[PBEsol] Fr2CsBiH2F4 in I4/mmm (remark: without LO-TO splitting): highest zone-center phonon frequency = 1232 cm⁻¹
[LDA] BaIr2Cd in R-3m: volume = 25 Å³ per atom
[r2SCAN] Ti2Mo2C3 in C2/m (remark: without LO-TO splitting): highest zone-center phonon frequency = 725 cm⁻¹
[r²SCAN+SOC] CuAsS in P-3m1: density of states within about 0.2 eV of the Fermi level = 0.269 states/eV per atom
[PBEsol] CoPdSn4 in P4/mmm: density of states within about 0.2 eV of the Fermi level = 0.451 states/eV per atom, shear modulus (Hill average) = 37.92 GPa, Young's modulus (Hill average) = 100.8 GPa, elastic constant C11 = 147.8 GPa, elastic constant C12 = 71.06 GPa, elastic constant C13 = 74.43 GPa
[LDA] Sr3PbS in Pm-3m: volume = 34 Å³ per atom
[GW (G0W0 from PBE)] HfSi3C4 in P-4m2: computed smallest direct gap = 1.474 eV
[r2SCAN] Al4NPAs2 in P-42m: density = 3.415 g/cm³, mean distance to the nearest neighbour = 2.153 Å, lattice constant a = 5.278 Å, lattice constant c = 5.285 Å, mean distance from the Al site to its first shell of neighbours = 2.008 Å
[PBEsol] VGeO4 in I-4, -2% uniaxial strain along [001]: net magnetic moment = 0.2 μB per atom
[PBEsol+D3(BJ)] RbKCaH4 in I4mm: static dielectric constant = 11
[PBEsol] BaZrAs2 in P63/mmc: volume = 26 Å³ per atom
[PBEsol] Mg2SrWO6 in C2/m: mean electron effective mass = 0.90 electron masses